* a free-standing (100) film of 6 cation layers cut from monoclinic (P21/c) ZrO2, with 2 HF taken up on each face per 28 Å² cell: r²SCAN+rVV10 (remark: not checked against measurements; sensitive to the arrangement of H) size of the vacuum-level shift from one face to the other 0.00 eV, shift in bulk-based ionization potential from the bare-slab value (averaged over both surfaces) 0.15 eV